DFT results

At the HSE06 level, a substitutional bismuth impurity at the germanium site (site 3 of 3) in Ca5Ge3O11 in P-1 (1 of 6 replaced) shows an a-axis lattice constant of 6.992 Å, a b of 7.071 Å, a c-axis lattice parameter of 11.05 Å, an average distance from the impurity site to the 4 nearest atoms of 2.103 Å and an atomic volume change ΔΩ/Ω_0 of 1.408 %.
At the HSEsol level, a substitutional bromine impurity at the tellurium site (site 2 of 5) in TiPt4Se5Te5 in P3m1 (1 of 15 replaced) shows a net μ_spin per cell of 0.545 Bohr magnetons and a maximum local spin moment of 0.083 Bohr magnetons.
According to PBEsol, the neutral fluorine vacancy (site 1 of 3) in a sheet of MgSb2F8 (simulation box of 33 atoms) has a calculated largest spacing between adjacent energy levels near the Fermi level of 2.755 eV and a calculated HOMO-LUMO gap of 1.099 eV.
According to PBEsol, the (100) surface plane of TiNbSb in I4mm (film 5.3 angstroms in thickness) has a density of electronic states g(E) within roughly 0.2 eV on either side of the Fermi level of 1.363 states/eV per atom.
According to MGGAC, PuRu in Pm-3m (remark: doubtful) has a density of electronic states g(E) within roughly 0.2 eV on either side of the Fermi level of 0.648 states/eV per atom, an avg. Fermi velocity v_F of 2.849 10⁵ m/s, a degree of spin polarisation around E_F of 27.67 % and a maximum local spin moment of 4.539 Bohr magnetons.
According to HSE06, the neutral hafnium vacancy (next to 1 N and 2 O) in Hf4NO in P-1 (36 atoms per supercell, pure elements as reference) (remark: doubtful: it includes the strain energy of another functional's geometry) has a ΔE_f of 3.37 eV.
According to r²SCAN, La3RhNi2Sn3 in P-62m has an a-axis lattice constant of 7.472 Å, a c-axis lattice parameter of 4.190 Å, a calculated density of 8.140 g/cm^3, a mean nearest-neighbor separation of 2.903 Å and a minimum interatomic distance of 2.800 Å.
According to LDA, HfZr2S6 in P-31m has a formation energy per atom of -1.88 eV atom⁻¹.
At the HSE03 level, InGaS2 in Cm shows a calculated bandgap energy of 2.30 eV.
According to optB88-vdW, a substitutional nickel impurity at the zinc site in stannite Cu2ZnGeS4 in I-42m (1 of 4 replaced) (remark: doubtful: the moment doesn't fit the electron count, so bands are partly filled on this k-mesh) has a net μ_spin per cell of 1.333 Bohr magnetons and a maximum local spin moment of 0.793 Bohr magnetons.
According to PBEsol, Cd2ZnHg3S3Se3 in Cm has a formation energy per atom of -0.39 eV atom⁻¹.
At the PBEsol level, a substitutional chlorine impurity at the oxygen site in Sn2CN2O in Pccn (1 of 8 replaced) shows a substitution energy E_sub of 3.08 eV.
At the LDA level, a substitutional aluminum impurity at the zinc site (next to 1 Se and 3 Te) in MgZn3Se2Te2 in P3m1 (1 of 12 replaced) (remark: doubtful: it includes the strain energy of another functional's geometry) shows a substitution energy E_sub of 0.78 eV.
At the rMS-RPBEl level, a substitutional cadmium impurity at the molybdenum site in MoO3-II (1 of 8 replaced) shows a net μ_spin per cell of 3.999 Bohr magnetons and a maximum local spin moment of 1.345 Bohr magnetons.
At the r²SCAN level, Y3RhIn2Al3 in P-62m (remark: doubtful) shows a density of electronic states g(E) within roughly 0.2 eV on either side of the Fermi level of 0.361 states/eV per atom.
At the HSE06 level, RbFeMo2O8 in P-3 (remark: not the ground state) shows a magnetic moment per atom of 0.42 Bohr magnetons per atom.